Within r²SCAN, an O atom (bonded to 1 In and 2 Zn; 3.77 Å from the defect) at an O vacancy (charge 0; the missing O was bonded to 1 In, 1 Ga and 2 Zn; nearest metals Zn at 1.7 Å, Ga at 1.8 Å, Zn at 2.3 Å, In at 2.4 Å and Zn at 2.9 Å) in a-InGaZnO₄ model prepared by cooling at 3 K/ps (remark: not checked against measurements; a learned potential made the glass; with the core hole its sign may differ) is found to have an initial-state oxygen 1s core-electron binding energy minus its mean value in the film without defects of 0.02 eV and a ΔEB(O 1s, initial state) with respect to the same site in the defect-free cell of 0.29 eV.